Ti₅W₃Si₈ in Pmm2, no. 25 | HISS+SOC | density of states within about 0.4 eV of the Fermi level: 0.351 states/eV per atom
zinc-blende cadmium selenide, Ge_Cd, 1 of 16 replaced | SevenNet-l3i5 (machine-learned potential) | substitution energy: 1.1 eV